Simulation summary

1. titanium lead oxide (Ti3PbO) in Cmcm: r²SCAN maximum local magnetic moment 0.45 Bohr magnetons, spontaneous magnetization 0.00 T, modulus of the electron spin polarization P(E_F) 0.00 %, energy of the lowest non-ferromagnetic order relative to the ferromagnetic state -10 meV per magnetic atom
2. LaMnO6SbSr in Pc: r²SCAN maximum local magnetic moment 4.14 Bohr magnetons, spontaneous magnetization 0.00 T, energy of the lowest non-ferromagnetic order relative to the ferromagnetic state -25 meV per magnetic atom
3. Cr8Tc in R-3: r²SCAN maximum local magnetic moment 2.30 Bohr magnetons, spontaneous magnetization 0.00 T, modulus of the electron spin polarization P(E_F) 0.00 %, energy of the lowest non-ferromagnetic order relative to the ferromagnetic state -233 meV per magnetic atom
4. GdPd2Al3 intermetallic in P6/mmm: r²SCAN (remark: the magnetic order is undecided) maximum local magnetic moment 7.11 Bohr magnetons, spontaneous magnetization 0.00 T, modulus of the electron spin polarization P(E_F) 0.00 %, energy of the lowest non-ferromagnetic order relative to the ferromagnetic state -4 meV per magnetic atom
5. Ti3Co4Zn intermetallic in R-3m: r²SCAN maximum local magnetic moment 1.16 Bohr magnetons, spontaneous magnetization 0.23 T, modulus of the electron spin polarization P(E_F) 96 %, energy of the lowest non-ferromagnetic order relative to the ferromagnetic state 18 meV per magnetic atom
6. lithium calcium telluride (LiCa3Te4) in Pm-3m: r2SCAN+rVV10 maximum local magnetic moment 0.17 Bohr magnetons, spontaneous magnetization 0.04 T, modulus of the electron spin polarization P(E_F) 52 %, energy of the lowest non-ferromagnetic order relative to the ferromagnetic state 4 meV per magnetic atom
7. uranium iridium carbide (U2IrC2) in I4/mmm: r²SCAN maximum local magnetic moment 1.15 Bohr magnetons, spontaneous magnetization 0.40 T, modulus of the electron spin polarization P(E_F) 64 %, energy of the lowest non-ferromagnetic order relative to the ferromagnetic state 25 meV per magnetic atom
8. ZrCo3Si2 in C2/m: r²SCAN maximum local magnetic moment 0.99 Bohr magnetons, spontaneous magnetization 0.00 T, modulus of the electron spin polarization P(E_F) 0.00 %, energy of the lowest non-ferromagnetic order relative to the ferromagnetic state -15 meV per magnetic atom
9. NOTi2 in P4/mmm: r²SCAN (remark: the magnetic order is undecided) maximum local magnetic moment 0.35 Bohr magnetons, spontaneous magnetization 0.00 T, modulus of the electron spin polarization P(E_F) 0.00 %, energy of the lowest non-ferromagnetic order relative to the ferromagnetic state -3 meV per magnetic atom
10. potassium thallium gadolinium iodide (K2TlGdI6) in R3: r2SCAN+rVV10 (remark: the magnetic order is undecided) maximum local magnetic moment 7.00 Bohr magnetons, spontaneous magnetization 0.18 T, energy of the lowest non-ferromagnetic order relative to the ferromagnetic state 0.0 meV per magnetic atom
11. Heusler MnNi2Sn: r²SCAN maximum local magnetic moment 3.85 Bohr magnetons, spontaneous magnetization 0.95 T, modulus of the electron spin polarization P(E_F) 23 %, energy of the lowest non-ferromagnetic order relative to the ferromagnetic state 83 meV per magnetic atom [lab value: saturation magnetisation 0.754 T (full Heusler, approximate value)]
12. lead nickel indium oxide (PbNi2InO6) in R3: r²SCAN maximum local magnetic moment 1.33 Bohr magnetons, spontaneous magnetization 0.32 T, modulus of the electron spin polarization P(E_F) 100 %, energy of the lowest non-ferromagnetic order relative to the ferromagnetic state 5 meV per magnetic atom
13. vanadium aluminum boride (VAlB4) in Immm: r²SCAN maximum local magnetic moment 0.87 Bohr magnetons, spontaneous magnetization 0.00 T, modulus of the electron spin polarization P(E_F) 0.00 %, energy of the lowest non-ferromagnetic order relative to the ferromagnetic state -39 meV per magnetic atom
14. zinc chromium oxide (ZnCr2O4) in Fd-3m: r²SCAN maximum local magnetic moment 2.40 Bohr magnetons, spontaneous magnetization 0.00 T, energy of the lowest non-ferromagnetic order relative to the ferromagnetic state -38 meV per magnetic atom
15. scandium magnesium oxide (Sc9Mg3O2) in P-3m1: r2SCAN+rVV10 (remark: the magnetic order is undecided) maximum local magnetic moment 0.03 Bohr magnetons, spontaneous magnetization 0.02 T, modulus of the electron spin polarization P(E_F) 11 %, energy of the lowest non-ferromagnetic order relative to the ferromagnetic state 0.0 meV per magnetic atom
16. Br2Cl3Mo in P-1: r2SCAN+U+rVV10 (remark: the magnetic order is undecided) maximum local magnetic moment 0.87 Bohr magnetons, spontaneous magnetization 0.07 T, energy of the lowest non-ferromagnetic order relative to the ferromagnetic state 1 meV per magnetic atom